Calculated properties

Compound & Space group & System & Functional & Remark & Surface energy [J m⁻²] \\
\hline
thorium platinum silicide ThPtSi & I41md, No. 109 & (110) slab & DFT-r2SCAN & - & 1.46 \\
PtIn intermetallic & C2/m, No. 12 & (40-1) slab & DFT-r2SCAN & - & 1.15 \\
Si2ON2 (disilicon dinitride oxide) & Pbcn, No. 60 & (100) slab & DFT-r2SCAN & perhaps lowered by a distortion & 2.36 \\
Ba2Nb2O7 & Imma & (001) surface & r2SCAN+rVV10 & - & 1.42 \\
barium strontium bismuth iodide BaSr2BiI3 & P4/mmm, No. 123 & (100) slab & DFT-r2SCAN & - & 0.24 \\
sodium barium copper selenide NaBaCuSe2 & Fddd, No. 70 & (117) slab & DFT-r2SCAN & perhaps lowered by a distortion & 0.33 \\
LaCu4Al intermetallic & Cmmm, No. 65 & (010) slab & DFT-r2SCAN & - & 1.28 \\
niobium tungsten carbide Nb3WC4 & Pm-3m, No. 221 & (110) slab & r2SCAN+rVV10 & - & 2.53 \\
Al2SbP(113) surface & P-4m2, No. 115 & - & r2SCAN+rVV10 & - & 0.90 \\
Sc3Zr2Bi3 intermetallic & P63/mcm, No. 193 & (11-22) slab & r2SCAN+rVV10 & - & 1.27 \\
scandium indium selenide ScIn2Se4 & R-3m, No. 166 & (0001) slab & r2SCAN+rVV10 & - & 0.15 \\
NaGaGeO4(112) surface & I-4, No. 82 & - & DFT-r2SCAN & - & 1.16 \\
Sn(SeO3)2 & Pa-3 & (100) surface & r2SCAN+rVV10 & - & 0.61 \\
praseodymium tungsten nitride PrWN3 & R3c, No. 161 & (11-20) slab, alternate slab termination & DFT-r2SCAN & - & 1.50 \\
Sr10Ca2Ga4Al10O32Te(130) surface & I-4, No. 82 & - & DFT-r2SCAN & - & 1.07 \\
orthorhombic osmium diboride(010) surface & - & - & r2SCAN+rVV10 & - & 2.93 \\
LiTa4Os5 intermetallic & C2/m, No. 12 & (530) slab & DFT-r2SCAN & - & 3.10 \\
BaSrIrTaO6(100) surface & F-43m, No. 216 & - & DFT-r2SCAN & may be polar & 1.39 \\
Fe2Co3Ga & P-3m1 & (0001) surface & DFT-r2SCAN & - & 2.63 \\
CaZrO3 (calcium zirconate) & R-3, No. 148 & (0001) slab & DFT-r2SCAN & - & 0.99 \\
indium gallium aluminum arsenide In2GaAlAs4 & R3m, No. 160 & (11-20) slab & r2SCAN+rVV10 & - & 0.74 \\
rubidium gadolinium copper oxide RbGd2CuO4 & P-3m1, No. 164 & (0001) slab & r2SCAN+U+rVV10 & may be polar & 1.81 \\
HfFeCo & Imma & (103) surface & DFT-r2SCAN & - & 2.50 \\
V2W4B2C5(10-13) surface & P-6m2, No. 187 & - & DFT-r2SCAN & - & 3.36 \\